Simulation summary

GaN (wurtzite), Mg content 8.33% and Ti content 8.33% of cation sites (unstressed, one Ga$_{40}$Mg$_{4}$Ti$_{4}$N$_{48}$ SQS, uniform polarity inversion across the flat-layer hexagonal state) was studied in DFT-PBEsol (remark: the same calculation in r2SCAN+rVV10 missed its lab check; real films switch at far lower fields), where its forward-switching intrinsic E$_{c}$, from the steepest gradient of the energy–polarization path equals 31.3 MV/cm and its backward intrinsic coercive field (maximum-slope estimate from the switching path) equals 30.3 MV/cm. polar orthorhombic HfO$_{2}$ (S.G. 29, Pca21), 1.56% O site vacancies, uncompensated ((111) film at 0% biaxial strain, Hf32O63 cell, uniform polarization reversal through the tetragonal structure) was studied in r2SCAN+rVV10 (remark: this method missed its lab check; real films switch at far lower fields), where its forward-switching intrinsic E$_{c}$, from the steepest gradient of the energy–polarization path equals 19.4 MV/cm and its backward intrinsic coercive field (maximum-slope estimate from the switching path) equals 19.7 MV/cm. HfO$_{2}$:Bi (Pca2₁, 12.5% cation-site substitution, 3.12% of O sites vacant for charge balance) (unstressed, one Hf$_{28}$Bi$_{4}$O$_{62}$ SQS, uniform polarization inversion, polar → tetragonal → reversed polar) was studied in DFT (LDA) (remark: the same calculation in r2SCAN+rVV10 missed its lab check; real films switch at far lower fields), where its forward-switching intrinsic E$_{c}$, from the steepest gradient of the energy–polarization path equals 11.8 MV/cm and its backward intrinsic coercive field (maximum-slope estimate from the switching path) equals 11.0 MV/cm. polar orthorhombic (Pca21) Hf0.5Zr0.5O2 with Gd on 6.25% of the cation sites and compensating vacancies on 1.56% of the O sites ((111) film at 0% biaxial strain, one quasi-random Hf15Zr15Gd2O63 cell, uniform polarization reversal through the tetragonal structure) was studied in DFT-PBEsol (remark: the same calculation in r2SCAN+rVV10 missed its lab check; real films switch at far lower fields), where its forward-switching intrinsic E$_{c}$, from the steepest gradient of the energy–polarization path equals 10.4 MV/cm and its backward intrinsic coercive field (maximum-slope estimate from the switching path) equals 8.1 MV/cm. Ce-doped polar orthorhombic HfO$_{2}$ (Pca2₁) with Ce on 6.25% of cation sites (-3% biaxially strained (111) film, disorder represented by a single Hf$_{30}$Ce$_{2}$O$_{64}$ SQS, concerted polarization flip, polar and spacer layers exchanging roles) was studied in DFT (LDA) (remark: the same calculation in r2SCAN+rVV10 missed its lab check; real films switch at far lower fields), where its forward-switching intrinsic E$_{c}$, from the steepest gradient of the energy–polarization path equals 9.0 MV/cm and its backward intrinsic coercive field (maximum-slope estimate from the switching path) equals 9.1 MV/cm. Within r2SCAN+rVV10, oxygen-deficient wurtzite Zn$_{0.67}$Mg$_{0.33}$O (6.25% of O sites vacant, no charge compensation) (unstressed, one Zn$_{32}$Mg$_{16}$O$_{45}$ SQS, uniform polarity inversion across the flat-layer hexagonal state) (remark: this method missed its lab check; real films switch at far lower fields) is found to have a forward-switching intrinsic E$_{c}$, from the steepest gradient of the energy–polarization path of 11.7 MV/cm and a backward intrinsic coercive field (maximum-slope estimate from the switching path) of 12.0 MV/cm. Within r2SCAN+rVV10, Ga- and F-doped o-ZrO$_{2}$ (Pca2₁), Ga on 6.25% of cation sites and F on 3.12% of anion sites (stress-free, one SQS (Zr$_{30}$Ga$_{2}$O$_{62}$F$_{2}$), homogeneous switching, polar layers become spacers and spacers become polar) (remark: this method missed its lab check; real films switch at far lower fields) is found to have a forward-switching intrinsic E$_{c}$, from the steepest gradient of the energy–polarization path of 8.7 MV/cm and a backward intrinsic coercive field (maximum-slope estimate from the switching path) of 4.0 MV/cm. polar o-HfO$_{2}$ co-doped on the cation sublattice with Al (12.5%) and Ta (12.5%) (σ = 0, Hf$_{24}$Al$_{4}$Ta$_{4}$O$_{64}$ SQS (one configuration), homogeneous P reversal through Pbcm, O anions traversing the metal planes) was studied in DFT-PBEsol (remark: the same calculation in r2SCAN+rVV10 missed its lab check; real films switch at far lower fields), where its forward-switching intrinsic E$_{c}$, from the steepest gradient of the energy–polarization path equals 15.8 MV/cm and its backward intrinsic coercive field (maximum-slope estimate from the switching path) equals 16.4 MV/cm. Within DFT (LDA), ZrO$_{2}$:Al (Pca2₁, 6.25% cation-site substitution, 1.56% of O sites vacant for charge balance) ((001) film, -2% biaxial strain, Zr$_{30}$Al$_{2}$O$_{63}$ SQS cell, homogeneous polarization switching via the tetragonal phase) (remark: the same calculation in r2SCAN+rVV10 missed its lab check; real films switch at far lower fields) is found to have a forward-switching intrinsic E$_{c}$, from the steepest gradient of the energy–polarization path of 13.4 MV/cm and a backward intrinsic coercive field (maximum-slope estimate from the switching path) of 9.9 MV/cm. wurtzite Al$_{0.67}$Sc$_{0.33}$N:Mg (12.5% of cation sites) with compensating N vacancies (4.17% of N sites) (unstressed, one Al$_{26}$Sc$_{16}$Mg$_{6}$N$_{46}$ SQS, uniform polarity inversion across the flat-layer hexagonal state) was studied in DFT (r2SCAN) (remark: the same calculation in r2SCAN+rVV10 missed its lab check; probably an upper bound; real films switch at far lower fields), where its forward-switching intrinsic E$_{c}$, from the steepest gradient of the energy–polarization path equals 8.4 MV/cm and its backward intrinsic coercive field (maximum-slope estimate from the switching path) equals 4.9 MV/cm. Within DFT (r2SCAN), wurtzite ZnO with Mg on 16.7% of the cation sites ((0001) film at 0% biaxial strain, one quasi-random Zn40Mg8O48 cell, uniform polarization reversal through the layered hexagonal structure) (remark: the same calculation in r2SCAN+rVV10 missed its lab check; real films switch at far lower fields) is found to have a forward-switching intrinsic E$_{c}$, from the steepest gradient of the energy–polarization path of 26.0 MV/cm and a backward intrinsic coercive field (maximum-slope estimate from the switching path) of 25.9 MV/cm. wurtzite ZnO alloyed with Mg at 33.3% of the cation sites ((0001) film, 0% biaxial strain, Zn$_{32}$Mg$_{16}$O$_{48}$ SQS cell, homogeneous polarization switching via the h-BN-like structure) was studied in DFT-PBEsol (remark: the same calculation in r2SCAN+rVV10 missed its lab check; real films switch at far lower fields), where its forward-switching intrinsic E$_{c}$, from the steepest gradient of the energy–polarization path equals 23.0 MV/cm and its backward intrinsic coercive field (maximum-slope estimate from the switching path) equals 23.1 MV/cm.